DFT results

We ran revTPSS on Sn2PN3 in P21, monoclinic and found that its R at 589 nm is 37.10 %, its index of refraction at 589 nm is 3.408, its imaginary refractive index (589 nm) is 1.498, its index of refraction at 193 nm is 2.102 and its imaginary refractive index (193 nm) is 2.080.

When Cs2Ba2STe2 in C2/m, monoclinic is calculated with r²SCAN, the reciprocal of the direction-averaged inverse hole effective mass is 0.615 m₀.

When Mn3ZnGe2 in P6/mmm, hexagonal (fixed Mn3SnGe2 cell) is calculated with PBEsol+SOC, the total magnetic moment per atom is 1.11 μB per atom.

We ran GGA-PBEsol on AgZn5 in Cmmm (+2.4% biaxial strain in the (001) plane, other dimensions held) (remark: doubtful) and found that its energy difference ΔE with respect to the unstrained lattice is 8.613 meV per atom.

We ran MACE-MPA-0 (machine-learned potential) on CaSnZn2O4 in P2/m, monoclinic and found that its K_0 is 114 GPa.

We ran GGA-PBEsol on Mn2CoGe in F-43m, cubic (at a pressure of 4 GPa) and found that its electronic density of states near the Fermi level (within about 0.2 eV) is 0.819 states/eV per atom, its Fermi-surface average of v_F is 1.255 10⁵ m/s, its near-E_F spin polarization is 97.63 % and its maximum site-projected spin moment is 2.535 Bohr magnetons.

When MgPt2Ga in Fm-3m, cubic is calculated with r²SCAN, the ΔE_f is -0.75 eV per atom.

When C6H2I2N2O in P212121, orthorhombic is calculated with r2SCAN+D3(BJ) (remark: doubtful), the a is 4.400 Å, the lattice parameter b is 6.960 Å and the c is 27.31 Å.